aqueous conversion of [MoO2(C3H5O3)(OH)(H2O)] (distorted octahedral, singlet, ligand bound by 1 alcohol O and 1 carboxyl O, protonated at carboxyl O) to [MoO2(C3H5O3)(OH)] (trigonal bipyramidal, singlet, ligand bound by 1 alcohol O and 1 carboxyl O, protonated at carboxyl O), balanced by liquid water; ligand, in any protonation state: L-lactate by LC-ωPBE-D3(BJ)/SMD//B3LYP-D4 with no outer waters (remark: not checked against measurements) → standard Gibbs energy difference (products − reactants) at 25 °C -5.4 kJ/mol
aqueous conversion of [Fe(NH2OH)(H2O)5]²⁺ (octahedral, quintet, ligand bound by 1 O on N, protonated at amine N) to [Fe(NH2OH)(H2O)4]²⁺ (trigonal bipyramidal, quintet, ligand bound by 1 O on N, protonated at amine N), balanced by liquid water; ligand, in any protonation state: hydroxylamine by PBE0-D3(BJ)/SMD//B3LYP-D4 with no outer waters (remark: not checked against measurements) → standard Gibbs energy difference (products − reactants) at 25 °C 9.0 kJ/mol
the aqueous conversion of [In(H2PO2)(H2O)5]²⁺ (octahedral, singlet, ligand bound by 1 O) to [In(H2PO2)(H2O)6]²⁺ (pentagonal bipyramidal, singlet, ligand bound by 1 O), balanced by liquid water; ligand, in any protonation state: hypophosphite by ωB97M-V/SMD//B3LYP-D4 with no outer waters (remark: not checked against measurements) → standard Gibbs energy difference (products − reactants) at 25 °C 21.0 kJ/mol
the aqueous conversion of [AlCl2(OH)(H2O)3] (octahedral, singlet) to [AlCl2(OH)(H2O)2] (trigonal bipyramidal, singlet), balanced by liquid water by r2SCAN-D4/SMD//B3LYP-D4 with no outer waters (remark: not checked against measurements) → standard Gibbs energy difference (products − reactants) at 25 °C -3.3 kJ/mol
aqueous conversion of [TaO(C6H4O2)(OH)2(H2O)]⁻ (distorted octahedral, singlet, ligand bound by 2 phenolic O) to [TaO(C6H4O2)(OH)2]⁻ (square pyramidal, singlet, ligand bound by 2 phenolic O), balanced by liquid water; ligand, in any protonation state: catecholate by ωB97M-V/SMD//B3LYP-D4 with no outer waters (remark: not checked against measurements) → standard Gibbs energy difference (products − reactants) at 25 °C 8.4 kJ/mol
aqueous conversion of [As(OH)2(H2O)]⁺ (trigonal pyramidal, singlet) to [As(OH)2(H2O)2]⁺ (seesaw, singlet), balanced with H2O(l) by PBE0-D3(BJ)/SMD//B3LYP-D4 with no outer waters (remark: not checked against measurements) → standard Gibbs energy difference (products − reactants) at 25 °C 3.8 kJ/mol
aqueous conversion of [MoO3(C6H4O2)]²⁻ (distorted trigonal bipyramidal, singlet, ligand bound by 2 phenolic O) to [MoO3(C6H4O2)(H2O)]²⁻ (octahedral, singlet, ligand bound by 2 phenolic O), balanced by liquid water; ligand, in any protonation state: catecholate by ωB97M-V/SMD//B3LYP-D4 with no outer waters (remark: not checked against measurements) → standard Gibbs energy difference (products − reactants) at 25 °C 10.5 kJ/mol
aqueous conversion of [Ni(C3H2O4)2(H2O)2]²⁻ (octahedral, triplet, ligand bound by 4 carboxyl O) to [Ni(C3H2O4)2]²⁻ (square planar, singlet, ligand bound by 4 carboxyl O), balanced by liquid water; ligand, in any protonation state: malonate by PBE0-D3(BJ)/SMD//B3LYP-D4 with no outer waters (remark: not checked against measurements) → standard Gibbs energy difference (products − reactants) at 25 °C 59.9 kJ/mol
aqueous conversion of [BiCl(OH)(H2O)4]⁺ (pentagonal pyramidal, singlet) to [BiCl(OH)(H2O)3]⁺ (square pyramidal, singlet), balanced with H2O(l) by PBE0-D3(BJ)/SMD//B3LYP-D4 with no outer waters (remark: not checked against measurements) → standard Gibbs energy difference (products − reactants) at 25 °C -10.6 kJ/mol
aqueous conversion of [Co(HO2)(H2O2)(O2)(H2O)3] (octahedral, quintet, ligand bound by 2 O and 1 OH, protonated at O ×2 and coordinated O) to [Co(HO2)3(H2O)3] (octahedral, singlet, ligand bound by 3 O, protonated at O ×3), balanced by liquid water; ligand, in any protonation state: peroxide by PBE0-D3(BJ)/SMD//B3LYP-D4 with no outer waters (remark: not checked against measurements; a ligand is largely a radical, so the oxidation state is only formal) → standard Gibbs energy difference (products − reactants) at 25 °C 54.5 kJ/mol
aqueous conversion of [Bi(C2H8N2)(H2O)5]³⁺ (distorted pentagonal bipyramidal, singlet, ligand bound by 2 amine N) to [Bi(C2H8N2)(H2O)4]³⁺ (octahedral, singlet, ligand bound by 2 amine N), balanced by liquid water; ligand, in any protonation state: ethylenediamine by PBE0-D3(BJ)/SMD//B3LYP-D4 with no outer waters (remark: not checked against measurements) → standard Gibbs energy difference (products − reactants) at 25 °C 3.6 kJ/mol
the aqueous conversion of [Zn(C3H4N2)(OH)(H2O)3]⁺ (trigonal bipyramidal, singlet, ligand bound by 1 ring N, protonated at ring N) to [Zn(C3H4N2)(OH)(H2O)4]⁺ (octahedral, singlet, ligand bound by 1 ring N, protonated at ring N), balanced by liquid water; ligand, in any protonation state: imidazole by ωB97M-V/SMD//B3LYP-D4 with 12 explicit outer waters and a learned potential's vibrations (remark: not checked against measurements; unsure by about 10 kJ/mol) → standard Gibbs energy difference (products − reactants) at 25 °C 4.0 kJ/mol
aqueous conversion of [Cu(C2H7NO)(H2O)4]²⁺ (octahedral, doublet, ligand bound by 1 alcohol OH and 1 amine N, protonated at coordinated alcohol O) to [Cu(C2H7NO)(H2O)3]²⁺ (square pyramidal, doublet, ligand bound by 1 alcohol OH and 1 amine N, protonated at coordinated alcohol O), balanced by liquid water; ligand, in any protonation state: ethanolamine by LC-ωPBE-D3(BJ)/SMD//B3LYP-D4 with no outer waters (remark: not checked against measurements) → standard Gibbs energy difference (products − reactants) at 25 °C -1.9 kJ/mol
aqueous conversion of [WO2(OH)(H2O)3]⁺ (distorted octahedral, singlet) to [WO(OH)3(H2O)2]⁺ (octahedral, singlet), balanced with H2O(l) by LC-ωPBE-D3(BJ)/SMD//B3LYP-D4 with no outer waters (remark: not checked against measurements) → standard Gibbs energy difference (products − reactants) at 25 °C -3.4 kJ/mol
aqueous conversion of [Mn(C2H4NO2)(H2O)4]⁺ (octahedral, sextet, ligand bound by 1 amine N and 1 carboxyl O) to [Mn(C2H4NO2)(H2O)5]⁺ (pentagonal bipyramidal, sextet, ligand bound by 1 amine N and 1 carboxyl O), balanced by liquid water; ligand, in any protonation state: glycinate by ωB97M-V/SMD//B3LYP-D4 with 12 explicit outer waters and a learned potential's vibrations (remark: not checked against measurements; unsure by about 10 kJ/mol) → standard Gibbs energy difference (products − reactants) at 25 °C 14.0 kJ/mol
the aqueous conversion of [In(CH3N5)(OH)2(H2O)3]⁺ (distorted octahedral, singlet, ligand bound by 1 ring N, protonated at ring N) to [In(CH2N5)(OH)(H2O)5]⁺ (pentagonal bipyramidal, singlet, ligand bound by 1 ring N), balanced by liquid water; ligand, in any protonation state: 5-aminotetrazolate by PBE0-D3(BJ)/SMD//B3LYP-D4 with no outer waters (remark: not checked against measurements) → standard Gibbs energy difference (products − reactants) at 25 °C 18.4 kJ/mol
aqueous conversion of [CrCl2(H2O)3] (square pyramidal, quintet) to [CrCl2(H2O)2] (square planar, quintet), balanced with H2O(l) by ωB97M-V/SMD//B3LYP-D4 with no outer waters (remark: not checked against measurements) → standard Gibbs energy difference (products − reactants) at 25 °C 5.3 kJ/mol
aqueous conversion of [In(H2NSO3)(H2O)5]²⁺ (octahedral, singlet, ligand bound by 1 amide N) to [In(H2NSO3)(H2O)6]²⁺ (pentagonal bipyramidal, singlet, ligand bound by 1 amide N), balanced by liquid water; ligand, in any protonation state: sulfamate by LC-ωPBE-D3(BJ)/SMD//B3LYP-D4 with no outer waters (remark: not checked against measurements) → standard Gibbs energy difference (products − reactants) at 25 °C 26.6 kJ/mol
the aqueous conversion of [Sn(H2PO4)(H2O)4]⁺ (square pyramidal, singlet, ligand bound by 1 phosphoryl O, protonated at phosphoryl O ×2) to [Sn(H2PO4)(H2O)3]⁺ (seesaw, singlet, ligand bound by 1 phosphoryl O, protonated at phosphoryl O ×2), balanced by liquid water; ligand, in any protonation state: phosphate by ωB97M-V/SMD//B3LYP-D4 with 12 explicit outer waters and a learned potential's vibrations (remark: not checked against measurements; unsure by about 10 kJ/mol) → standard Gibbs energy difference (products − reactants) at 25 °C 10.0 kJ/mol
the aqueous conversion of [MoO2(C3H4O3)(OH)(H2O)]⁻ (octahedral, singlet, ligand bound by 1 alcohol O and 1 carboxyl O) to [MoO2(C3H4O3)(OH)]⁻ (trigonal bipyramidal, singlet, ligand bound by 1 alcohol O and 1 carboxyl O), balanced by liquid water; ligand, in any protonation state: L-lactate by ωB97M-V/SMD//B3LYP-D4 with 12 explicit outer waters and a learned potential's vibrations (remark: not checked against measurements; unsure by about 10 kJ/mol) → standard Gibbs energy difference (products − reactants) at 25 °C 12.0 kJ/mol
aqueous conversion of [In(C2H7O7P2)(H2O)4]²⁺ (octahedral, singlet, ligand bound by 2 phosphoryl O, protonated at alcohol O and phosphoryl O ×3) to [In(C2H7O7P2)(H2O)5]²⁺ (octahedral, singlet, ligand bound by 1 phosphoryl O, protonated at alcohol O and phosphoryl O ×3), balanced by liquid water; ligand, in any protonation state: 1-hydroxyethane-1,1-diphosphonate by LC-ωPBE-D3(BJ)/SMD//B3LYP-D4 with no outer waters (remark: not checked against measurements) → standard Gibbs energy difference (products − reactants) at 25 °C 10.9 kJ/mol
aqueous conversion of [Ga(C3H6NO2)(H2O)4]²⁺ (octahedral, singlet, ligand bound by 1 amine N and 1 carboxyl O) to [Ga(C3H7NO2)(OH)(H2O)4]²⁺ (octahedral, singlet, ligand bound by 1 carboxyl O, protonated at amine N), balanced by liquid water; ligand, in any protonation state: L-alaninate by PBE0-D3(BJ)/SMD//B3LYP-D4 with no outer waters (remark: not checked against measurements) → standard Gibbs energy difference (products − reactants) at 25 °C 4.2 kJ/mol
the aqueous conversion of [VOCl2(OH)(H2O)2] (distorted octahedral, singlet) to [VOCl2(OH)(H2O)] (square pyramidal, singlet), balanced by liquid water by PBE0-D3(BJ)/SMD//B3LYP-D4 with no outer waters (remark: not checked against measurements) → standard Gibbs energy difference (products − reactants) at 25 °C 2.4 kJ/mol
aqueous conversion of [Cd(NO3)(OH)(H2O)4] (distorted octahedral, singlet, ligand bound by 1 O) to [Cd(NO3)(OH)(H2O)3] (octahedral, singlet, ligand bound by 2 O), balanced by liquid water; ligand, in any protonation state: nitrate by PBE0-D3(BJ)/SMD//B3LYP-D4 with no outer waters (remark: not checked against measurements) → standard Gibbs energy difference (products − reactants) at 25 °C -14.1 kJ/mol
aqueous conversion of [Si(C3H3O4)(OH)3(H2O)] (trigonal bipyramidal, singlet, ligand bound by 1 carboxyl O, protonated at carboxyl O) to [Si(C3H3O4)(OH)3] (tetrahedral, singlet, ligand bound by 1 carboxyl O, protonated at carboxyl O), balanced by liquid water; ligand, in any protonation state: malonate by ωB97M-V/SMD//B3LYP-D4 with 12 explicit outer waters and a learned potential's vibrations (remark: not checked against measurements; unsure by about 10 kJ/mol) → standard Gibbs energy difference (products − reactants) at 25 °C 13.0 kJ/mol
aqueous conversion of [Cu(C2O4)(H2O)]⁻ (distorted T-shaped, singlet, ligand bound by 2 carboxyl O) to [Cu(C2O4)(H2O)2]⁻ (tetrahedral, singlet, ligand bound by 2 carboxyl O), balanced by liquid water; ligand, in any protonation state: oxalate by LC-ωPBE-D3(BJ)/SMD//B3LYP-D4 with no outer waters (remark: not checked against measurements) → standard Gibbs energy difference (products − reactants) at 25 °C 17.3 kJ/mol
aqueous conversion of [Fe(C6H4O2)(H2O)4] (octahedral, quintet, ligand bound by 2 phenolic O) to [Fe(C6H4O2)(H2O)3] (trigonal bipyramidal, quintet, ligand bound by 2 phenolic O), balanced by liquid water; ligand, in any protonation state: catecholate by LC-ωPBE-D3(BJ)/SMD//B3LYP-D4 with no outer waters (remark: not checked against measurements) → standard Gibbs energy difference (products − reactants) at 25 °C -1.7 kJ/mol
aqueous conversion of [Cu(OH)(H2O)5]²⁺ (octahedral, triplet) to [Cu(OH)(H2O)5]²⁺ (octahedral, singlet) by ωB97M-V/SMD//B3LYP-D4 with no outer waters (remark: not checked against measurements; a ligand is largely a radical, so the oxidation state is only formal) → standard Gibbs energy difference (products − reactants) at 25 °C 68.5 kJ/mol
aqueous conversion of [WO2Cl(OH)2(H2O)]⁻ (distorted octahedral, singlet) to [WO2Cl(OH)2]⁻ (square pyramidal, singlet), balanced with H2O(l) by ωB97M-V/SMD//B3LYP-D4 with no outer waters (remark: not checked against measurements) → standard Gibbs energy difference (products − reactants) at 25 °C 1.9 kJ/mol
the aqueous conversion of [WO3(OH)]⁻ (tetrahedral, singlet) to [WO2(OH)3(H2O)]⁻ (octahedral, singlet), balanced by liquid water by ωB97M-V/SMD//B3LYP-D4 with no outer waters (remark: not checked against measurements) → standard Gibbs energy difference (products − reactants) at 25 °C 30.1 kJ/mol
aqueous conversion of [MoO3F2(H2O)]²⁻ (distorted octahedral, singlet) to [MoO2F2(OH)2]²⁻ (octahedral, singlet), balanced with H2O(l) by LC-ωPBE-D3(BJ)/SMD//B3LYP-D4 with no outer waters (remark: not checked against measurements) → standard Gibbs energy difference (products − reactants) at 25 °C 4.9 kJ/mol
aqueous conversion of [Ga(C3H4N2)(OH)(H2O)4]²⁺ (octahedral, singlet, ligand bound by 1 ring N, protonated at ring N) to [Ga(C3H4N2)(OH)(H2O)3]²⁺ (trigonal bipyramidal, singlet, ligand bound by 1 ring N, protonated at ring N), balanced by liquid water; ligand, in any protonation state: pyrazole by r2SCAN-D4/SMD//B3LYP-D4 with no outer waters (remark: not checked against measurements) → standard Gibbs energy difference (products − reactants) at 25 °C 24.1 kJ/mol